compound, case, theory, Wiberg bond order (WBO) of the indium–arsenic bond to the leaving group, IAO atomic charge at the In centre [e], q_IAO(leaving As) [e]
reaction intermediate for In–As bond cleavage by OH⁻ in the InAs cluster model In(OH)2(H2O)-AsH2 in aqueous solution, "3 further explicit waters, etchant at 1 mol/L, hydrolysis; at this point: with the bond broken and no new group other than water on the metal", ωB97M-V/SMD//B3LYP-D4, 0.06, 1.56, -0.65